compound; theory; distance between the Zr and N atoms of the reacting bond in the first reactant [Å]; Mayer bond index for the Zr-N bond that reacts in the first reactant; atomic charge of Zr in the first reactant from Hirshfeld population analysis [e]; length of the reacting Al–C bond in the second reactant [Å]; Mayer bond order of the reacting Al-C bond in the second reactant; Hirshfeld (stockholder) charge of aluminum in the second reactant [e]
gas-phase reaction between Zr(N(CH₃)₂)4 and Al(CH₃)₃ that forms Zr(N(CH₃)₂)3(CH₃) and Al(N(CH₃)₂)(CH₃)₂; ωB97X-D3(BJ); 2.05; 0.90; 0.67; 1.96; 1.05; 0.59